HSE06 run on Au6Ag5Sn (C2/m) (remark: doubtful: it includes the strain energy of another functional's geometry) finished: heat of formation = -0.04 eV per atom
HSE06 run on CaPtSiGe₂ (No. 107) (remark: doubtful: it includes the strain energy of another functional's geometry) finished: heat of formation = -0.62 eV per atom
MS1 run on Ba₈AgAs₅ (No. 82) (remark: doubtful: it includes the strain energy of another functional's geometry) finished: heat of formation = -1.11 eV per atom
HSE06 run on Ti₃Nb₂Ru₅ (No. 10) (remark: doubtful: it includes the strain energy of another functional's geometry) finished: heat of formation = -0.74 eV per atom